Computed values

We ran TASK on r2SCAN geometries on anatase TiO2 (I41/amd) with W on 3.12% of the Ti sites (9.1×10²⁰ cm⁻³) (periodic array of neutral dopants, at the undoped r2SCAN lattice, no spin-orbit coupling) (remark: not checked against measurements) and found that its tungsten character of the conduction band edge is 6.8 % and its Ec(minority spin) − Ec(majority spin) is 0.037 eV.